First-principles data

Compound, Space group, System, Method, Remark, Result
α-cristobalite SiO2(101) with 2.4 OSiMe3 and 2.4 OH per nm², -, "O atom (in O4Ru; bonded to Ru; accepting an H bond from O; one of 2 alike) of reacted RuO4 (turned into CH3O4Ru (with CH3 from the slab, on Si)), coverage 0.61 per nm²", r2SCAN on r2SCAN+rVV10 geometries, one of several forms of this termination; other products may be lower, Bader charge on O in the ground state -0.72 e; spread of the O 1s initial-state shifts across like atoms (highest minus lowest) 0.16 eV
alpha-Al2O3, R-3c, "La on Al's site next to a vacancy of O, charge 0", r²SCAN, the vacancy's electrons may be shared out unevenly, "Q_O (Bader, single atom at r = 4.5 Å from the defect centre) -1.67 e; Q_O (Bader, single atom at r = 4.9 Å from the defect centre) -1.66 e"
amorphous HfO2 with 6.7 OH per nm², -, "O atom (in CH3O3S; bonded to S) of reacted MeSO3H (split into CH3O3S (on Hf) and H (on O)), coverage 0.84 per nm²", r2SCAN on r2SCAN+rVV10 geometries, "one small patch, and a learned potential made the glass; other products may be lower", "Bader charge on O in the ground state -1.35 e; Q_Bader of O (final state, incl. core-hole charge) -0.75 e; gain in QTAIM electron population of the adsorbate due to the core hole (exaggerates the charge transfer) 0.12"